Simulation summary

Q: What does r2SCAN give for the B_i–S_Cu defect pair in Cu (copper) (Fm-3m) (108-site supercell, pair separation 4.05 Å, 1 common host neighbor, B coordinated by 6 Cu) (remark: not checked against measurements; the lone B has another site of nearly the same energy)?
A: The binding energy (positive for attraction) is 0.014 eV.

Q: What does HSE06+rVV10 on r2SCAN+rVV10 geometries give for one titanium atom on free-standing monolayer 1H-MoSe$_2$ with one molybdenum vacancy (remark: the same calculation in r2SCAN+rVV10 missed its lab check)?
A: The E$_b$ at the lowest-energy site, relative to the free atom (positive = bound) is 11.59 eV and the energy at the most stable site relative to an adatom on the pristine sheet is -9.73 eV.

Q: What does rev-vdW-DF2 on r2SCAN+rVV10 geometries give for one Mo atom on free-standing graphene with a single C vacancy, at 6% biaxial tension (remark: the same calculation in r2SCAN+rVV10 missed its lab check)?
A: The E$_b$ at the lowest-energy site, relative to the free atom (positive = bound) is 8.97 eV, the energy at the penetration transition state, referenced to the free atom is -7.15 eV, the energy at the most stable site relative to an adatom on the pristine sheet is -7.53 eV and the energy at the through-sheet saddle point with respect to an adatom on the defect-free sheet is -5.70 eV.

Task: estimate the rev-vdW-DF2 on r2SCAN+rVV10 geometries result for one Al atom on free-standing monolayer h-BN with a 21.8° tilt boundary of pentagons and heptagons, with N-N bonds (remark: the same calculation in r2SCAN+rVV10 missed its lab check).
Answer: E$_b$ at the lowest-energy site, relative to the free atom (positive = bound) 2.26 eV and energy at the most stable site relative to an adatom on the pristine sheet -1.95 eV

Task: estimate the r2SCAN+rVV10 result for one Mg atom on free-standing monolayer h-BN with a six-atom hole (one ring) (remark: this method missed its lab check).
Answer: E$_b$ at the lowest-energy site, relative to the free atom (positive = bound) 4.05 eV, formation energy at the most stable site, referenced to bulk Mg -2.23 eV and energy at the most stable site relative to an adatom on the pristine sheet -3.90 eV

Task: estimate the RPBE on rescaled r2SCAN geometries result for the Cu_Al-B_i pair in Al (aluminum) (Fm-3m) (supercell: 108 sites, separation: 2.11 Å, shared host neighbors: none, Al neighbors of B: 5) (remark: not checked against measurements; takes r2SCAN's k-mesh correction, which is too large for this functional; may not be converged with the k-mesh).
Answer: binding energy (positive for attraction) -0.019 eV

Task: estimate the r2SCAN+rVV10 result for one Cu atom on a perfect InSe monolayer without a substrate (remark: this method missed its lab check).
Answer: E$_b$ at the lowest-energy site, relative to the free atom (positive = bound) 2.13 eV and formation energy at the most stable site, referenced to bulk Cu 2.00 eV

Task: estimate the HSE06+rVV10 on r2SCAN+rVV10 geometries result for single cobalt adatom on suspended monolayer TiS$_2$ (1T polytype) without defects (remark: the same calculation in r2SCAN+rVV10 missed its lab check).
Answer: E$_b$ at the lowest-energy site, relative to the free atom (positive = bound) 3.21 eV and energy at the penetration transition state, referenced to the free atom -1.05 eV

Task: estimate the rev-vdW-DF2 on r2SCAN+rVV10 geometries result for Mg adatom on free-standing N-doped monovacancy graphene, with the 3 atoms around the C vacancy replaced by N (remark: the same calculation in r2SCAN+rVV10 missed its lab check).
Answer: E$_b$ at the lowest-energy site, relative to the free atom (positive = bound) 3.39 eV, energy at the penetration transition state, referenced to the free atom -1.28 eV, energy at the most stable site relative to an adatom on the pristine sheet -3.24 eV and energy at the through-sheet saddle point with respect to an adatom on the defect-free sheet -1.13 eV

Task: estimate the r2SCAN+rVV10 result for single Zn atom on freestanding h-BN monolayer with a 21.8° tilt grain boundary of pentagon-heptagon (5-7) pairs containing N-N bonds (remark: this method missed its lab check).
Answer: E$_b$ at the lowest-energy site, relative to the free atom (positive = bound) 0.19 eV, energy at the penetration transition state, referenced to the free atom 2.67 eV, formation energy at the most stable site, referenced to bulk Zn 1.49 eV, energy of the penetration transition state referenced to bulk Zn 4.35 eV, energy at the most stable site relative to an adatom on the pristine sheet -0.05 eV and energy at the through-sheet saddle point with respect to an adatom on the defect-free sheet 2.81 eV

Task: estimate the RPBE on r2SCAN+rVV10 geometries result for one Mo atom on free-standing monolayer 1H-MoS2 with O in place of both S atoms of one column (remark: the same calculation in r2SCAN+rVV10 missed its lab check).
Answer: E$_b$ at the lowest-energy site, relative to the free atom (positive = bound) 2.38 eV, energy at the penetration transition state, referenced to the free atom 1.32 eV, energy at the most stable site relative to an adatom on the pristine sheet -1.56 eV and energy at the through-sheet saddle point with respect to an adatom on the defect-free sheet 2.14 eV

Q: What does r2SCAN+rVV10 give for single Ru atom on freestanding 1H-MoS$_2$ monolayer with one S vacancy in the top S layer (remark: this method missed its lab check)?
A: The E$_b$ at the lowest-energy site, relative to the free atom (positive = bound) is 4.86 eV, the energy at the penetration transition state, referenced to the free atom is -0.66 eV, the formation energy at the most stable site, referenced to bulk Ru is 1.81 eV, the energy of the penetration transition state referenced to bulk Ru is 6.01 eV, the energy at the most stable site relative to an adatom on the pristine sheet is -2.01 eV and the energy at the through-sheet saddle point with respect to an adatom on the defect-free sheet is 2.19 eV.

Task: estimate the r2SCAN+rVV10 on rev-vdW-DF2 geometries result for single Re atom on freestanding 1H-TaS$_2$ monolayer with one S vacancy in the top S layer (remark: this method missed its lab check; a second code binds it more weakly; noisy, as this method makes the sheet falsely magnetic).
Answer: E$_b$ at the lowest-energy site, relative to the free atom (positive = bound) 5.32 eV and energy at the penetration transition state, referenced to the free atom -2.89 eV

Q: What does HSE06+rVV10 on r2SCAN+rVV10 geometries give for one Sb atom on free-standing nanoporous graphene with a H-terminated one-ring pore (6 C atoms removed, 6 rim atoms each bonded to one H) (remark: the same calculation in r2SCAN+rVV10 missed its lab check)?
A: The E$_b$ at the lowest-energy site, relative to the free atom (positive = bound) is 0.25 eV, the energy at the penetration transition state, referenced to the free atom is 1.37 eV, the energy at the most stable site relative to an adatom on the pristine sheet is -0.06 eV and the energy at the through-sheet saddle point with respect to an adatom on the defect-free sheet is 1.56 eV.

Q: What does PBEsol on rescaled r2SCAN geometries give for the Al_Ir-C_i pair in Ir (iridium) (Fm-3m) (supercell size: 108 sites) (remark: not checked against measurements; the interaction reaches far, so further shells and periodic images may matter)?
A: The E$_{bind}$ for the most energetically favourable geometry found (positive if bound) is 0.170 eV.